Simulation summary

crystal & space group & functional & remark & formation energy [eV per atom] \\
\hline
Be2Hf & P6/mmm & HSE06 & doubtful: it includes the strain energy of another functional's geometry & -0.19 \\
monoclinic Fe$_{4}$B$_{3}$ & C2/c, no. 15 & LDA & doubtful: it includes the strain energy of another functional's geometry & -0.37 \\